Computed values

compound & symmetry & system & functional & result \\
\hline
MnTe & P63/mmc & (11-20) face, 4.0 Å thick film & LDA & mean nearest-neighbor separation 2.551 Å; extent of the slab's atomic coordinates along the surface normal 2.805 Å; minimum nearest-neighbour distance 2.547 Å \\
NiAs-type PtSb & - & (11-20) face, 6.3 Å thick film & PBE & mean nearest-neighbor separation 2.688 Å; extent of the slab's atomic coordinates along the surface normal 4.262 Å; minimum nearest-neighbour distance 2.646 Å \\
BAlN2 & Pmn21 & (100) face, 12.7 Å thick film & PBEsol & mean nearest-neighbor separation 1.620 Å; extent of the slab's atomic coordinates along the surface normal 11.67 Å; minimum nearest-neighbour distance 1.429 Å \\
B2 CoSi & - & (110) face, 9.8 Å thick film & PBE & mean nearest-neighbor separation 2.351 Å; extent of the slab's atomic coordinates along the surface normal 8.062 Å; minimum nearest-neighbour distance 2.292 Å \\
CoCu & P-6m2 & (11-20) surface, 7.4 Å film & PBEsol & mean nearest-neighbor separation 2.353 Å; extent of the slab's atomic coordinates along the surface normal 6.114 Å; minimum nearest-neighbour distance 2.278 Å \\
CoAl7 & P2/m & (110) face, 7.2 Å thick film & PBEsol & mean nearest-neighbor separation 2.579 Å; extent of the slab's atomic coordinates along the surface normal 6.410 Å; minimum nearest-neighbour distance 2.413 Å \\
MgGe3O4 & - & sheet & r2SCAN & mean nearest-neighbor separation 1.995 Å; thickness d from the bottommost to the topmost atom 1.992 Å; a 5.161 Å; average bond length from Ge to its 4 closest atoms 2.068 Å \\
ordered Cd0.5Zn0.5O & P3m1 & (11-20) face, 5.2 Å thick film & PBE & mean nearest-neighbor separation 1.985 Å; extent of the slab's atomic coordinates along the surface normal 3.673 Å; minimum nearest-neighbour distance 1.885 Å \\